- melt-quenched amorphous InGaZnO4 (quench rate 270 K/ps), Zn atom (neighbours O at 1.88, 1.90 and 1.95 Å; nearest metal Zn at 3.07 Å; 2.02 Å from the defect) at an O vacancy (charge +1; the missing O was bonded to 1 Ga and 2 Zn; nearest metals Ga at 1.6 Å, Zn at 2.0 Å, Zn at 2.4 Å, Ga at 2.7 Å and Ga at 2.7 Å): r2SCAN (remark: a learned potential made the glass; this form is never the stable one in HSE06) net s spin on the atom (in its PAW sphere) 0.002 electrons, net p spin on the atom (in its PAW sphere) 0.011 electrons, net d spin on the atom (in its PAW sphere) 0.013 electrons